Computed values

* YMg₄Pd₂ [P4₂/mnm]: DFT-r2SCAN perceptual lightness L* 84, CIELAB a* (+ red, − green) -2, b* value 4, C* 4
* Rh₃PdAl₄ [P4/mmm]: DFT-r2SCAN perceptual lightness L* 75, CIELAB a* (+ red, − green) 2, b* value 10, C* 10
* CaMgAg₄Zn₂ [R-3m]: DFT-r2SCAN perceptual lightness L* 94, CIELAB a* (+ red, − green) -7, b* value 24, C* 25
* Cs₄Au₃As [Pmm2]: DFT-r2SCAN perceptual lightness L* 61, CIELAB a* (+ red, − green) 4, b* value -6, C* 7
* Sc₄Rh₅Zn [P4/mmm]: DFT-r2SCAN perceptual lightness L* 73, CIELAB a* (+ red, − green) 4, b* value 13, C* 14
* Li₅Mg₇ [C2/m]: DFT-r2SCAN perceptual lightness L* 91, CIELAB a* (+ red, − green) -1, b* value -2, C* 2
* perovskite CaPdH₃: DFT-r2SCAN perceptual lightness L* 62, CIELAB a* (+ red, − green) 25, b* value 13, C* 28
* Zr₂TaNi [P4/mmm]: DFT-r2SCAN perceptual lightness L* 85, CIELAB a* (+ red, − green) 0.00, b* value 8, C* 8
* SrCa [P4/nmm]: DFT-r2SCAN perceptual lightness L* 89, CIELAB a* (+ red, − green) -4, b* value 12, C* 12
* PdPtGa [Pnma]: DFT-r2SCAN perceptual lightness L* 81, CIELAB a* (+ red, − green) 0.00, b* value 7, C* 7
* Ti₃CAs [Cmcm]: DFT-r2SCAN perceptual lightness L* 75, CIELAB a* (+ red, − green) 1, b* value 6, C* 6
* Cu₂Ag₂Au₇ [Imm2]: DFT-r2SCAN perceptual lightness L* 84, CIELAB a* (+ red, − green) 4, b* value 9, C* 10
* Y₅Ru₄Pt [P4/mmm]: DFT-r2SCAN perceptual lightness L* 74, CIELAB a* (+ red, − green) 4, b* value 10, C* 11
* Nb₂Pd₈In [C2/m]: DFT-r2SCAN perceptual lightness L* 80, CIELAB a* (+ red, − green) 1, b* value 1, C* 1
* Sr3Mg4Au4 [Immm]: DFT-r2SCAN perceptual lightness L* 86, CIELAB a* (+ red, − green) 2, b* value 8, C* 8
* LaAu₂GaAl [P4/nmm]: DFT-r2SCAN perceptual lightness L* 78, CIELAB a* (+ red, − green) -4, b* value 3, C* 5